With ωB97M-V//ωB97X-D3(BJ), we obtain for the gas-phase ion-pair formation e⁻ + TiCl3(SMe) → TiCl3⁻ + SMe⁺ + e⁻ (remark: not checked against measurements; unsure, as CCSD(T) disagrees) a thermodynamic threshold (T = 0 K) of 9.44 eV. Calculations on the gas-phase ion-pair dissociation e⁻ + IO₂ → IO⁺ + O⁻ + e⁻ with CCSD(T)//ωB97X-D3(BJ) (remark: not checked against measurements) yield a thermodynamic threshold (T = 0 K) of 10.81 eV.